First-principles data

| compound | space group | case | method | remark | result |
|---|---|---|---|---|---|
| (001) Nb5 Se4 surface | I4/m, tetragonal | 5.1 Å thick | MS0 | doubtful | density of electronic states g(E) within roughly 0.2 eV on either side of the Fermi level 0.560 states/eV per atom |
| Pd1 Pt2 | I4/mmm, tetragonal | - | r2SCAN+D3(BJ)-ATM | - | density of electronic states g(E) within roughly 0.2 eV on either side of the Fermi level 1.799 states/eV per atom; Fermi-surface average of v<sub>F</sub> 3.468 10⁵ m/s |
| NiCu3Al3 | R3m | (11-20) surface, 6.7 Å film | LDA | - | density of electronic states g(E) within roughly 0.2 eV on either side of the Fermi level 0.464 states/eV per atom |
| YAgAl | P-6m2 | - | HSE12s | - | density of electronic states g(E) within roughly 0.2 eV on either side of the Fermi level 0.370 states/eV per atom |
| (10-10) Mo2 Zn1 surface | P-3m1, trigonal | 11.5 Å thick | r2SCAN+D3(BJ) | - | density of electronic states g(E) within roughly 0.2 eV on either side of the Fermi level 0.730 states/eV per atom |
| TiW3 | Fm-3m | (110) surface, 4.4 Å film | r2SCAN | - | density of electronic states g(E) within roughly 0.2 eV on either side of the Fermi level 1.063 states/eV per atom |
| (10-11) Au3 Pt2 surface | R-3m, rhombohedral | 7.3 Å thick | HSE06 | - | density of electronic states g(E) within roughly 0.2 eV on either side of the Fermi level 0.413 states/eV per atom |
| (110) Al4 Ir5 Zn1 surface | P4/mmm, tetragonal | 8.4 Å thick | rev-vdW-DF2 | - | density of electronic states g(E) within roughly 0.2 eV on either side of the Fermi level 0.516 states/eV per atom |
| (11-20) Ba8 Ir1 Sr6 surface | R-3, rhombohedral | 11.4 Å thick | HSE06 | - | density of electronic states g(E) within roughly 0.2 eV on either side of the Fermi level 0.970 states/eV per atom |
| Al1 Co1 Ti1 | Cmcm, orthorhombic | - | MS-PBEl | - | density of electronic states g(E) within roughly 0.2 eV on either side of the Fermi level 0.613 states/eV per atom |
| (11-20) Au2 Cu1 Sn3 surface | P6<sub>3</sub>22, hexagonal | 11.1 Å thick | HISS | - | density of electronic states g(E) within roughly 0.2 eV on either side of the Fermi level 0.367 states/eV per atom |
| Al4 Ni1 Sc2 Si2 | I4/mmm, tetragonal | - | r2SCAN | - | density of electronic states g(E) within roughly 0.2 eV on either side of the Fermi level 0.342 states/eV per atom |